Calculated properties

Formula	Case	Theory	Remark	Result
acetylacetone (enol) adsorbed on TiN(111), with a full layer of NH in the places of the next N	not dissociated, surface concentration 1.08E14 cm-2	r2SCAN+rVV10	an idealized termination	q_ads (Bader, net) -0.03 e; work function shift upon adsorption 0.06 eV
SiH2Br adsorbed on Mo(111)	-	rev-vdW-DF2	some starts fell apart, so it may be short-lived	total net Bader charge summed over the adsorbate atoms -0.55 e; adsorption-induced work function shift Δφ for a surface area of 1.2 nm² per adsorbate 0.11 eV; highest-frequency harmonic mode of the adsorbate 2078 cm^-1
H2 adsorbed at the bare (0001) face of α-Al2O3	not dissociated, surface concentration 0.73E14 cm-2	r2SCAN+rVV10	-	q_ads (Bader, net) 0.00 e; vacuum level shift upon adsorption -0.22 eV
B2H6 on Ir(111) with one fcc-hollow O per four surface Ir atoms in a (2×2) arrangement	not dissociated, surface concentration 0.98E14 cm-2	r2SCAN+rVV10	at best metastable, as a reacted form is lower in r2SCAN+rVV10	q_ads (Bader, net) -0.02 e; work function shift upon adsorption -0.13 eV
acetic acid adsorbed on α-cristobalite SiO2(101) with 2.4 OSiMe3 and 2.4 OH per nm²	not dissociated, surface concentration 0.61E14 cm-2	r2SCAN+rVV10	distant slab atoms move, so it may depend on the cell's size; one of several forms of this termination; at best metastable, as a reacted form is lower in r2SCAN+rVV10	q_ads (Bader, net) -0.01 e; vacuum level shift upon adsorption -0.19 eV
TiBr4 adsorbed on Cl-terminated Si(100)-(2×1) with one Cl per dimer atom	not dissociated, surface concentration 0.85E14 cm-2	r2SCAN+rVV10	-	q_ads (Bader, net) 0.01 e; vacuum level shift upon adsorption 0.05 eV
iPrOH adsorbed on W(110), with half a layer of O in threefold hollows (2×1)	not dissociated, surface concentration 0.88E14 cm-2	r2SCAN+rVV10	-	q_ads (Bader, net) 0.08 e; work function shift upon adsorption -1.05 eV
CH2CCH on the (211) surface of rhodium	-	rev-vdW-DF2	-	total net Bader charge summed over the adsorbate atoms -0.41 e; adsorption-induced work function shift Δφ for a surface area of 1.07 nm² per adsorbate -0.32 eV; highest-frequency harmonic mode of the adsorbate 2996 cm^-1
Ru(acac)2(CO)2 adsorbed on Ru(0001) precovered with 5.0 H per nm²	1.59 nm² cell, acac: acetylacetonate	rev-vdW-DF2	the search may have missed a lower arrangement of the layer	total net Bader charge summed over the adsorbate atoms -0.89 e; adsorbate-induced work function change -1.21 eV; highest-frequency harmonic mode of the adsorbate 3114 cm^-1
PO adsorbed on Al/Sc-terminated Al3Sc(111)	-	rev-vdW-DF2	-	total net Bader charge summed over the adsorbate atoms -1.88 e; adsorption-induced work function shift Δφ for a surface area of 1.16 nm² per adsorbate 0.16 eV; highest-frequency harmonic mode of the adsorbate 540 cm^-1
SiH(NMe2)3 adsorbed on bare C54-TiSi2(001)	not dissociated, surface concentration 0.64E14 cm-2	r2SCAN+rVV10	the thin slab distorts; the surface is metastable, as it has a lower form	q_ads (Bader, net) -0.07 e; work function shift upon adsorption -0.72 eV
AlCl3 adsorbed on fluorinated hexagonal La2O3(0001), with 15.0 F per nm²	coverage 0.83 per nm², intact	r2SCAN+rVV10	one of several forms of this termination; the surface is metastable, as it has a lower form; a bond of the surface opens	q_ads (Bader, net) 0.16 e; vacuum level shift upon adsorption 0.95 eV
CH3 adsorbed on Al-terminated θ-CuAl2(001) precovered with 4.1 CH3 per nm²	surface cell area 1.46 nm²	rev-vdW-DF2	the surface itself rearranges	total net Bader charge summed over the adsorbate atoms -0.70 e; adsorbate-induced work function change -0.02 eV; highest-frequency harmonic mode of the adsorbate 3033 cm^-1
RhCl adsorbed on the Al/Rh-terminated RhAl(110) surface	-	rev-vdW-DF2	-	total net Bader charge summed over the adsorbate atoms -1.29 e; adsorption-induced work function shift Δφ for a surface area of 1.01 nm² per adsorbate 0.12 eV; highest-frequency harmonic mode of the adsorbate 248 cm^-1
NbCl2 surface species on a NbSi2(10-12) slab with silicon termination	-	rev-vdW-DF2	the surface itself rearranges	total net Bader charge summed over the adsorbate atoms -0.32 e; adsorption-induced work function shift Δφ for a surface area of 1.53 nm² per adsorbate -0.14 eV; highest-frequency harmonic mode of the adsorbate 281 cm^-1
AlH3F surface species on an Al3Ti(110) slab with aluminum termination	-	rev-vdW-DF2	some starts fell apart, so it may be short-lived	total net Bader charge summed over the adsorbate atoms -1.56 e; adsorption-induced work function shift Δφ for a surface area of 1.4 nm² per adsorbate 0.20 eV; highest-frequency harmonic mode of the adsorbate 1874 cm^-1